Calculated properties

compound, system, method, remark, result
amorphous In-Zn oxide (In:Zn = 2:1), "O atom (neighbours Zn at 2.01 Å (which has 4 O), In at 2.03 Å (4 O), In at 2.17 Å (6 O), In at 2.23 Å (6 O); 3.92 Å from the defect) at an O vacancy (charge +2; the missing O was bonded to 3 In and 1 Zn; nearest metals In at 2.3 Å, Zn at 2.4 Å, In at 2.7 Å, In at 2.8 Å and In at 3.0 Å)", LAK on r2SCAN geometries, such values missed their lab check; a learned potential made the glass; includes a lasting rearrangement of the glass, ¹⁷O quadrupolar coupling constant C_Q -3.09 MHz; asymmetry parameter of the nuclear quadrupole interaction 0.18
amorphous GaZnO_x (Ga/Zn = 1/2), "O atom (bonded to 1 Ga and 3 Zn; 2.36 Å from the defect) at an O vacancy holding one H (charge -1; as H on metal; the missing O was bonded to 1 Ga and 2 Zn; nearest metals Zn at 1.5 Å, Ga at 1.6 Å, Zn at 1.9 Å, Ga at 3.2 Å and Zn at 3.2 Å)", LAK on r2SCAN geometries, "such values missed their lab check; a learned potential made the glass; metals trap two of the electrons, and in HSE06 such forms are almost never as stable as charge +1", ¹⁷O quadrupolar coupling constant C_Q -3.30 MHz
amorphous Ga-Zn oxide (Ga:Zn = 1:1), "O atom (bonded to 1 Ga and 2 Zn at 1.82 to 2.00 Å), defect-free, quenched sample 6", DFT (r2SCAN), such values missed their lab check; a learned potential made the glass, ¹⁷O quadrupolar coupling constant C_Q 5.41 MHz; asymmetry parameter of the nuclear quadrupole interaction 0.85
amorphous GaZnO_x (Ga/Zn = 2/1), "O atom (bonded to 2 Ga and 2 Zn; to 2 Ga and 1 Zn without the defect; 2.59 Å from the defect) at an O vacancy (charge 0; the missing O was bonded to 2 Ga and 1 Zn; nearest metals Ga at 1.4 Å, Ga at 1.6 Å, Zn at 2.4 Å, Ga at 3.1 Å and Ga at 3.3 Å)", LAK on r2SCAN geometries, such values missed their lab check; a learned potential made the glass, ¹⁷O quadrupolar coupling constant C_Q -3.87 MHz
amorphous InZnO_x (In/Zn = 1/2), "O atom (bonded to 2 In and 2 Zn; 2.87 Å from the defect) at an O vacancy holding two H (charge +2; as one H on metal and a hydroxyl; the missing O was bonded to 2 In and 2 Zn; nearest metals In at 2.1 Å, Zn at 2.1 Å, Zn at 2.4 Å, In at 2.8 Å and Zn at 3.0 Å)", DFT (r2SCAN), such values missed their lab check; a learned potential made the glass, ¹⁷O quadrupolar coupling constant C_Q 1.85 MHz; asymmetry parameter of the nuclear quadrupole interaction 0.69
amorphous InGaZnO_x (In/Ga/Zn molar ratio 3/1/1), "O atom (neighbours Ga at 1.85 Å (which has 4 O), Ga at 1.87 Å (4 O), In at 2.12 Å (5 O); 2.42 Å from the defect) at an O vacancy (charge +2; the missing O was bonded to 2 In and 1 Ga; nearest metals Ga at 2.1 Å, In at 2.2 Å, In at 2.3 Å, In at 3.2 Å and Zn at 3.3 Å)", HSE06 on r2SCAN geometries, such values missed their lab check; a learned potential made the glass; includes a lasting rearrangement of the glass, ¹⁷O quadrupolar coupling constant C_Q 5.26 MHz; asymmetry parameter of the nuclear quadrupole interaction 0.07
amorphous InGaO_x (In/Ga = 1/5), "O atom (bonded to 3 Ga; 3.10 Å from the defect) at interstitial H (charge -1; as a hydroxyl; nearest metals Ga at 2.5 Å, Ga at 2.5 Å, Ga at 2.6 Å, Ga at 2.6 Å and Ga at 2.9 Å)", DFT (r2SCAN), "such values missed their lab check; a learned potential made the glass; metals trap two of the electrons, and in HSE06 such forms are almost never as stable as charge +1; includes a lasting rearrangement of the glass", ¹⁷O quadrupolar coupling constant C_Q 5.12 MHz; asymmetry parameter of the nuclear quadrupole interaction 0.42
amorphous InGaZnO_x (In/Ga/Zn molar ratio 1/4/1), "O atom (bonded to 3 In; 2.68 Å from the defect) at interstitial H (charge -1; as H on metal; nearest metals In at 1.7 Å, Ga at 2.6 Å, In at 2.7 Å, Ga at 2.8 Å and Zn at 2.8 Å)", LAK on r2SCAN geometries, "such values missed their lab check; a learned potential made the glass; usually not the lowest form at this charge; the sign means little, as η is near 1", ¹⁷O quadrupolar coupling constant C_Q -2.75 MHz